Computed values

4H-silicon carbide, pair made of magnesium replacing silicon and a carbon monovacancy, polytype 4H, defect charge 0, positions: C (4-fold Si coordination, 1.88-1.90 Å) and Si (4-fold C coordination, 1.88-1.89 Å)
functional: DFT-r2SCAN
remark: such values missed their lab check
initial-state ΔBE(C 1s) vs. defect-free crystal (single atom at r = 2.5 Å from defect center): -1.09 eV
initial-state C 1s core-level shift (CLS) in binding energy vs. pristine bulk, mean over 2 atoms 2.6 Å from the defect centre: -1.15 eV
initial-state ΔBE(C 1s) vs. defect-free crystal (single atom at r = 2.9 Å from defect center): 0.34 eV
initial-state C 1s core-level shift (CLS) in binding energy vs. pristine bulk, mean over 4 atoms 3.2 Å from the defect centre: 0.35 eV
initial-state C 1s core-level shift (CLS) in binding energy vs. pristine bulk, mean over 2 atoms 3.6 Å from the defect centre: 0.41 eV
initial-state C 1s core-level shift (CLS) in binding energy vs. pristine bulk, mean over 2 atoms 3.8 Å from the defect centre: 0.39 eV